First-principles data

We ran GGA-PBEsol on Al2TaC3 (space group P-3m1) (at the lattice parameters of Zr2TaC3) and found that its average nearest-neighbour interatomic distance is 2.251 angstrom and its average of the 6 shortest interatomic distances from the Al site is 2.316 angstrom. We ran r²SCAN on ScIn2AlN4 (space group Cmmm) (-3% uniaxial strain along [001], other dimensions held) and found that its average nearest-neighbour interatomic distance is 2.174 angstrom, its shortest N–X distance (X in the first shell) is 2.116 angstrom and its longest N–X distance (X = first-shell neighbor) is 2.367 angstrom. We ran HSE on Rb2AuCl (space group Cmcm) (+2.4% uniaxial strain along [010], other dimensions held) and found that its average nearest-neighbour interatomic distance is 3.248 angstrom, its shortest Au–X distance (X in the first shell) is 3.005 angstrom and its longest Au–X distance (X = first-shell neighbor) is 3.005 angstrom. We ran HSE on Zn4SSe2Te (space group Pmm2) (sheared by +1.2% between the [100] and [010] axes) and found that its average nearest-neighbour interatomic distance is 2.463 angstrom, its shortest Te–X distance (X in the first shell) is 2.609 angstrom and its longest Te–X distance (X = first-shell neighbor) is 2.611 angstrom. When magnesium hafnate (space group R3c) (at the lattice parameters of MgTiO3) is calculated with r²SCAN, the average nearest-neighbour interatomic distance is 1.957 angstrom and the average of the 3 shortest interatomic distances from the Hf site is 1.982 angstrom. When LaCuAs2 (space group R-3m) (on the lattice of LaIrAs2) is calculated with GGA-PBEsol, the average nearest-neighbour interatomic distance is 2.649 angstrom and the average of the 6 shortest interatomic distances from the Cu site is 2.545 angstrom. We ran r²SCAN on CsKCd2As2 (space group P4mm) (on the lattice of RbKCd2As2) and found that its average nearest-neighbour interatomic distance is 3.026 angstrom and its average of the 9 shortest interatomic distances from the Cs site is 3.643 angstrom. We ran r²SCAN on NiZnAl (space group P42/mmc) (at the lattice parameters of NiZnGa) and found that its average nearest-neighbour interatomic distance is 2.438 angstrom and its average of the 10 shortest interatomic distances from the Al site is 2.662 angstrom. We ran r²SCAN on Be2HgZnSe4 (space group Cm) (sheared by +3.6% between the [100] and [010] axes) and found that its average nearest-neighbour interatomic distance is 2.309 angstrom, its shortest Se–X distance (X in the first shell) is 2.193 angstrom and its longest Se–X distance (X = first-shell neighbor) is 2.621 angstrom. When cesium cadmium chloride (space group P63/mmc) (at the lattice parameters of FrCdCl3) is calculated with r²SCAN, the average nearest-neighbour interatomic distance is 2.866 angstrom and the average of the 12 shortest interatomic distances from the Cs site is 3.847 angstrom. When rock-salt cadmium sulfide (space group Fm-3m) ((110) biaxial strain, ε∥ = +1%, ε⊥ = 0) is calculated with HSE, the average nearest-neighbour interatomic distance is 2.740 angstrom, the shortest S–X distance (X in the first shell) is 2.740 angstrom and the longest S–X distance (X = first-shell neighbor) is 2.754 angstrom. We ran GGA-PBEsol on bismuth oxyselenide (space group Immm) (at the lattice parameters of Bi2O2S) and found that its average nearest-neighbour interatomic distance is 2.473 angstrom and its average of the 20 shortest interatomic distances from the Se site is 3.458 angstrom. We ran HSE on MgHg2S3 (space group Cc) (uniaxially strained by +3.6% along [010], zero transverse strain) and found that its average nearest-neighbour interatomic distance is 2.517 angstrom, its shortest Hg–X distance (X in the first shell) is 2.583 angstrom and its longest Hg–X distance (X = first-shell neighbor) is 2.597 angstrom. When Zr2VRh (space group P4/mmm) (at the lattice parameters of Ta2VRh) is calculated with r²SCAN, the average nearest-neighbour interatomic distance is 2.727 angstrom and the average of the 14 shortest interatomic distances from the Zr site is 2.910 angstrom. We ran HSE on SrPb4Se5 (space group Immm) (on the lattice of SrSn4Se5) and found that its average nearest-neighbour interatomic distance is 3.034 angstrom and its average of the 6 shortest interatomic distances from the Pb site is 3.039 angstrom. We ran r²SCAN on scheelite-type CaMoO4 (space group I41/a) (+2% biaxial strain in the (001) plane, other dimensions held) and found that its average nearest-neighbour interatomic distance is 1.893 angstrom, its shortest Ca–X distance (X in the first shell) is 2.458 angstrom and its longest Ca–X distance (X = first-shell neighbor) is 2.537 angstrom.